Simulation summary

DFT-HSE06 predicts that Zn on La's site in hexagonal La2O3 (P-3m1) (charge 0, spin 1/2, about Cs symmetry, nucleus: La with 7 O at 2.32 to 2.84 Å, 5.28 Å from the atom with the most spin, mean of 2 alike) (remark: a lower, rearranged state exists; the isotropic part lacks core polarization) has an A<sub>iso</sub>(¹³⁹La) of 2.12 MHz and a b(¹³⁹La) (A∥ = a<sub>iso</sub> + 2b) of 0.82 MHz.